Calculated properties

With optB88-vdW//rev-vdW-DF2, we obtain for NH3* on F-precovered Ir(111), 7.8 F nm⁻² (lateral cell area: 1.03 nm²) (remark: the same calculation in rev-vdW-DF2 missed its lab check on clean surfaces) an adsorption energy, with more negative values meaning stronger binding of -2.73 eV and a shift in adsorption energy vs. the clean surface (positive if weaker) of -1.46 eV.